Calculated properties

Q: What does DFT-r2SCAN give for an O atom (bonded to 2 In and 2 Zn; 3.70 Å from the defect) at an O vacancy holding one H (charge +1; as H on metal; the missing O was bonded to 2 In and 2 Zn; nearest metals In at 2.0 Å, Zn at 2.2 Å, In at 2.2 Å, Zn at 2.3 Å and Ga at 3.4 Å) in InGaZnO4 (amorphous, low density, 5.24 g/cm³) (remark: such values missed their lab check; a learned potential made the glass)?
A: The quadrupole coupling C_Q of ¹⁷O is 2.50 MHz and the field-gradient asymmetry η is 0.89.